Computed values

| crystal | space group | system | functional | remark | result |
|---|---|---|---|---|---|
| inverse spinel SnZn₂O₄ | P4₁22 | strontium-on-zinc substitution, 4c site, 4 O neighbors, mean distance 1.99 Å, chemical potentials giving the lowest formation energy: Δμ(Sr) = -5.67 eV, Δμ(Zn) = -2.18 eV (elemental references) | r2SCAN with HSE06 band edges | not converged with the cell's size; not checked against measurements | formation energy in the 0 charge state with the Fermi level at the valence band maximum 1.22 eV; formation energy for EF in the middle of the band gap 1.22 eV |
| GeAsSe | Pnna | oxygen at an interstitial site, under the most favourable growth conditions for the dopant, Δμ_O = -2.69 eV relative to the elemental phase | r2SCAN+rVV10 with HSE06 band edges | a lower state may be missing; the guest may have taken a host atom's site; not checked against measurements | formation energy in the +2 charge state with the Fermi level at the valence band maximum 0.97 eV |
| cubic La₂O₃ | Ia-3 | tungsten at an interstitial site, under the most favourable growth conditions for the dopant, Δμ_W = 0 eV relative to the elemental phase | r2SCAN with HSE06 band edges | a lower state may be missing; not checked against measurements | formation energy in the +3 charge state with the Fermi level at the valence band maximum -4.74 eV; formation energy in the +2 charge state with the Fermi level at the valence band maximum -1.51 eV; formation energy in the +1 charge state with the Fermi level at the valence band maximum 1.81 eV; formation energy in the 0 charge state with the Fermi level at the valence band maximum 5.61 eV; formation energy for EF in the middle of the band gap 2.65 eV |
| GaAlSb2 | P-4m2 | Li on Al's site, an ordered alloy, in the growth that favours it most, with chemical potentials relative to the elements of -1.01 eV for Li and -0.48 eV for Al | r2SCAN+rVV10 with HSE06 band edges | not checked against measurements | formation energy in the -2 charge state with the Fermi level at the valence band maximum 2.33 eV; formation energy for EF in the middle of the band gap 1.23 eV |
| alpha-GeSe | Pnma | interstitial Ni, with the pure elements as reservoirs | HSE06 | a lower state may be missing; a hybrid suits this metal reservoir poorly; not checked against measurements | formation energy in the +2 charge state with the Fermi level at the valence band maximum -0.46 eV; formation energy in the +1 charge state with the Fermi level at the valence band maximum -0.13 eV |
| MgZn7Se8 | F-43m | Mn on Mg's site, an ordered alloy, in the growth that favours it most, with chemical potentials relative to the elements of -1.87 eV for Mn and -2.8 eV for Mg | r2SCAN with HSE06 band edges | not checked against measurements | formation energy in the 0 charge state with the Fermi level at the valence band maximum -0.01 eV; formation energy for EF in the middle of the band gap -0.01 eV |
| galena (PbS) | Fm-3m | P on Pb's site, in the growth that favours it most, with chemical potentials relative to the elements of 0 eV for P and -0.63 eV for Pb | r2SCAN+rVV10 with HSE06 band edges | not checked against measurements | formation energy in the +1 charge state with the Fermi level at the valence band maximum 0.87 eV; formation energy in the -1 charge state with the Fermi level at the valence band maximum 2.83 eV; formation energy for EF in the middle of the band gap 1.28 eV |
| GaAl₃P₄ (gallium aluminum phosphide) | P-43m | rhodium-on-gallium substitution, chemically ordered alloy, growth conditions giving the lowest formation energy, Δμ(Rh) = -1.3 eV, Δμ(Ga) = -0.59 eV with respect to elemental Rh and Ga | r2SCAN with HSE06 band edges | not checked against measurements | formation energy in the +2 charge state with the Fermi level at the valence band maximum 1.66 eV; formation energy in the +1 charge state with the Fermi level at the valence band maximum 1.93 eV; formation energy in the 0 charge state with the Fermi level at the valence band maximum 2.81 eV; formation energy in the -1 charge state with the Fermi level at the valence band maximum 4.11 eV; formation energy in the -2 charge state with the Fermi level at the valence band maximum 6.46 eV; formation energy for EF in the middle of the band gap 2.81 eV |
| α-quartz GeO₂ | P3₁21 | niobium-on-germanium substitution, best-case growth conditions for incorporation, μ_Nb = -3.51 eV and μ_Ge = 0 eV with the elemental standard states as zero | r2SCAN with HSE06 band edges + a polaron self-interaction correction | not checked against measurements | formation energy in the 0 charge state with the Fermi level at the valence band maximum 1.51 eV |
| zinc-blende ZnS | F-43m | iodine-on-sulfur substitution, best-case growth conditions for incorporation, μ_I = -1.06 eV and μ_S = -1.97 eV with the elemental standard states as zero | r2SCAN with HSE06 band edges + a hydrogenic model with r2SCAN's band mass | not converged with the cell's size; not checked against measurements | formation energy in the 0 charge state with the Fermi level at the valence band maximum 2.22 eV |
| orthorhombic perovskite ZrPbO₃ | Pbam | nitrogen at an interstitial site, using elemental reference phases for the atomic chemical potentials | HSE06 | a lower state may be missing; the guest may have taken a host atom's site; not checked against measurements | formation energy in the -3 charge state with the Fermi level at the valence band maximum 10.25 eV |
| Al7BN8 | Cm | interstitial Ni, an ordered alloy, in the growth that favours it most, with chemical potentials relative to the elements of 0 eV for Ni | r2SCAN with HSE06 band edges | a lower state may be missing; an unsure finite-size correction; not checked against measurements | formation energy in the +4 charge state with the Fermi level at the valence band maximum -0.68 eV; formation energy in the +3 charge state with the Fermi level at the valence band maximum -0.41 eV |
| zinc-blende AlP | F-43m | interstitial Mn, in the growth that favours it most, with chemical potentials relative to the elements of -0.41 eV for Mn | r2SCAN with HSE06 band edges | a lower state may be missing; not checked against measurements | formation energy in the +2 charge state with the Fermi level at the valence band maximum -0.82 eV; formation energy in the +1 charge state with the Fermi level at the valence band maximum 0.58 eV; formation energy in the 0 charge state with the Fermi level at the valence band maximum 2.52 eV; formation energy in the -1 charge state with the Fermi level at the valence band maximum 5.13 eV; formation energy for EF in the middle of the band gap 1.46 eV |
| YAG (Al₅Y₃O₁₂) | Ia-3d | rhenium-on-yttrium substitution, best-case growth conditions for incorporation, μ_Re = 0 eV and μ_Y = -6.38 eV with the elemental standard states as zero | r2SCAN with HSE06 band edges | not checked against measurements | formation energy in the +2 charge state with the Fermi level at the valence band maximum -3.11 eV; formation energy in the +1 charge state with the Fermi level at the valence band maximum -0.45 eV; formation energy in the 0 charge state with the Fermi level at the valence band maximum 3.51 eV; formation energy in the -1 charge state with the Fermi level at the valence band maximum 8.48 eV; formation energy in the -2 charge state with the Fermi level at the valence band maximum 14.20 eV; formation energy for EF in the middle of the band gap 2.67 eV |
| Ga₃AlP₄ (gallium aluminum phosphide) | P-43m | selenium-on-phosphorus substitution, chemically ordered alloy, growth conditions giving the lowest formation energy, Δμ(Se) = -1.38 eV, Δμ(P) = -1.04 eV with respect to elemental Se and P | r2SCAN with HSE06 band edges + a hydrogenic model with r2SCAN's band mass | not checked against measurements | formation energy in the 0 charge state with the Fermi level at the valence band maximum 1.44 eV |
| C-type Dy₂O₃ | - | cadmium-on-dysprosium substitution, 8a site, 6-fold coordinated by O, average neighbour distance 2.28 Å, at the chemical potentials giving the lowest formation energy, μ_Cd = -1.42 eV and μ_Dy = -7.83 eV referenced to the elements | r2SCAN with HSE06 band edges | the guest's 4f shell is frozen; not checked against measurements | formation energy in the -1 charge state with the Fermi level at the valence band maximum 3.00 eV; formation energy in the -2 charge state with the Fermi level at the valence band maximum 8.66 eV; formation energy in the -3 charge state with the Fermi level at the valence band maximum 13.69 eV; formation energy for EF in the middle of the band gap 0.28 eV |